Calculations on La on the Sr site (La_Sr) in F7 Sr1 Ta1 (P2_1/m, No. 11) with DFT-HSE06 (remark: further charges may be stable) yield a donor level (+/0) above Ev of 7.11 eV and a donor level (+/0) below Ec of 0.73 eV.
Calculations on a Be vacancy defect (Vac_Be) in Be1 Cd1 Te2 (I-42d, No. 122) (in the growth regime where the defect forms most readily) with r2SCAN+rVV10 with HSE06 band edges (remark: further charges may be stable) yield an E_f(q = +3, EF = E_VBM) of 2.19 eV, an E_f(q = +2, EF = E_VBM) of 1.69 eV, an E_f(q = +1, EF = E_VBM) of 1.80 eV, an E_f(q = 0, EF = E_VBM) of 1.99 eV, an E_f(q = -1, EF = E_VBM) of 2.18 eV and an E_f(q = -2, EF = E_VBM) of 2.80 eV.